When AgF<sub>5</sub>GaRb (#47) is calculated with PET-MAD-S 1.6 (machine-learned potential) (remark: without LO-TO splitting), the top optical phonon is 571 cm-1.

We ran r2SCAN on BePbSb<sub>2</sub> (#122) and found that its density of states within about 0.2 eV of the Fermi level is 0.099 states/eV per atom.

When Al<sub>3</sub>CoNiRu (#99) (-2% biaxial strain parallel to (001)) is calculated with LDA, the density of states within about 0.2 eV of the Fermi level is 0.404 states/eV per atom, the energy relative to the unstrained cell is 10.79 meV/atom and the mean in-plane stress, positive in tension is -7.444 GPa.

When Ga<sub>2</sub>InMn<sub>2</sub> (#65) is calculated with PET-OMat-S (machine-learned potential) (remark: not the ground state), the energy of formation is 0.09 eV/atom.

When germanium(IV) selenide (GeSe<sub>2</sub>) (#141) is calculated with HISS, the volume is 21.2 Å³/atom.

When Al<sub>2</sub>BSb<sub>3</sub> (#119) is calculated with mBJ, the computed smallest direct gap is 0.599 eV.

When Br<sub>2</sub>Se<sub>2</sub>Zr (#12) (-3.6% biaxial strain parallel to (001)) is calculated with rVV10, the volume is 26.6 Å³/atom.

When KYF4 (P4/mmm) is calculated with TPSS, the mean electron mass is 0.75 m_e.

When Al<sub>3</sub>As<sub>7</sub>B<sub>2</sub>Ga<sub>2</sub> (#160) is calculated with PET-OMat-S (machine-learned potential) (remark: without LO-TO splitting), the top optical phonon is 619 cm-1.

We ran r2SCAN on Nb5Sn (P2/m) and found that its volume is 18.5 Å³/atom.

When GaOPS<sub>3</sub> (#1) (uniaxially strained by +2.4% along [001]) is calculated with r2SCAN, the computed smallest direct gap is 3.437 eV.

When TeSe2 (C2/m) (+2% uniaxial strain along [001]) is calculated with r2SCAN+D4, the volume is 28.3 Å³/atom.

When AcNa<sub>2</sub>ScSe<sub>4</sub> (#10) is calculated with PBEsol, the static permittivity is 20.9.

We ran vdW-DF3-opt1 on Se<sub>3</sub>SiSn (#148) and found that its volume is 24.7 Å³/atom.

When NaGaAs (C2/m) (at 3 GPa) is calculated with HSE06, the lowest optical phonon at the zone centre (negative if imaginary) is 83.22 cm⁻¹.

We ran DD-RSH-CAM on CuLuOS (#129) (pressurized to 5 GPa) and found that its computed smallest direct gap is 3.422 eV.